DFT results

With r2SCAN+rVV10, we obtain for Hf(NO3)4 adsorbed on bare copper(111) (0.88 nm² periodic slab model) (remark: the adsorbed molecule has a nearly broken bond) a supercell dipole moment change due to adsorption, positive when the positive end points to the vacuum of -0.31 e Å, an adsorption-induced change in work function, ΔW of 0.67 eV, a ΔZPE for adsorption of -0.10 eV and an entropy of adsorption in the harmonic approximation at 250 °C and 1 bar of -201 J/(mol K). With r2SCAN+rVV10, we obtain for aniline adsorbed on Ru(0001) precovered with one monolayer of H in threefold fcc hollows (1.01 nm² periodic slab model) a supercell dipole moment change due to adsorption, positive when the positive end points to the vacuum of 0.14 e Å, an adsorption-induced change in work function, ΔW of -0.25 eV, a ΔZPE for adsorption of 0.02 eV and an entropy of adsorption in the harmonic approximation at 250 °C and 1 bar of -163 J/(mol K).